DFT results

PBE predicts that a (0001)-oriented film of AuAg3 (with a thickness of about 7 Å) has a calculated energy gap of 0.00 eV. r2SCAN gives In3GaSb4 [R3m, no. 160] a lattice parameter a of 4.565 Å and a lattice constant c of 44.80 Å.